Simulation summary

titanium (P6₃/mmc, #194), diffusion of interstitial Ir / PBEsol on r2SCAN geometries (remark: the same calculation in r2SCAN missed its lab check) / energy of the highest saddle above the substitutional guest: 1.82 eV
hafnium (P6₃/mmc, #194), diffusion of interstitial Li / optB86b-vdW on r2SCAN geometries (remark: the same calculation in r2SCAN missed its lab check) / energy of the highest saddle above the substitutional guest: 2.29 eV
niobium metal (Im3̄m, #229), diffusion of interstitial Ir / RPBE on r2SCAN geometries (remark: the same calculation in r2SCAN missed its lab check) / energy of the highest saddle above the substitutional guest: 3.70 eV